First-principles data

La4IrO7 (C2/m, #12), under uniaxial strain of -3% in the [010] direction | PBEsol | V/N: 15.0 Å^3/atom
Cu2GaMnSe4 (Aem2, #39) | r2SCAN (remark: not the ground state) | magnetic moment per atom: 0.52 μB per atom